Calculated properties

With DFT-HSE06, we obtain for an O vacancy near the interface of Al2O3 on In-terminated InAs(001) (4.5 Å into the amorphous Al2O3 from interface 2, the lower cation-terminated (001) face of InAs against Al2O3, at a site bonded to 3 Al) (remark: one site in one model; one charge is only metastable; includes a wider rearrangement of the stack; a nearby site is lower; a lower state of another sort isn't counted; a lower structure may be missing; this method missed its lab check) an ε(+2/+1) − E_VBM, InAs of 2.81 eV, an energy from the +2/+1 defect transition level up to the InAs CBM of -2.56 eV, a trap energy E_T − E_V for the +2/+1 transition, with respect to the a-Al2O3 valence band of 4.84 eV, an E_CBM(a-Al2O3) − ε(+2/+1) of 0.60 eV, an ε(+2/0) − E_VBM, InAs of 1.58 eV and an energy from the +2/0 defect transition level up to the InAs CBM of -1.34 eV.

With TASK, we obtain for an In vacancy near the interface of HfO2 on In-terminated InAs(001) (1.0 Å into the InAs from interface 2, the lower cation-terminated (001) face of InAs against HfO2, at a site bonded to 2 As + 2 O) (remark: one site in one model; a metastable level in HSE06; includes a wider rearrangement of the stack; the same calculation in HSE06 missed its lab check) an ε(-2/-3) − E_VBM, InAs of 0.55 eV.